Calculated properties

## CuAg2PO4 in P1, +1.6% uniaxial strain along [001]
BEEF-vdW results
calculated lowest direct band-gap energy E_dir: 1.066 eV

## strontia in Pm-3m, at 5 GPa
hybrid DFT (HSE06) results
calculated lowest direct band-gap energy E_dir: 4.341 eV
experimental value: SrO (phase not stated) at ambient pressure: smallest direct gap 5.79 eV (2 K, at X)

## InAl2Cu4BS8 in C2, +1% biaxial strain in the (001) plane, other dimensions held
DD-r²SCANH results
calculated lowest direct band-gap energy E_dir: 2.657 eV

## Hf2La2O5Se2 in I4/mmm, +1.5% biaxial strain in the (001) plane
hybrid DFT (HSE06) results
calculated lowest direct band-gap energy E_dir: 2.974 eV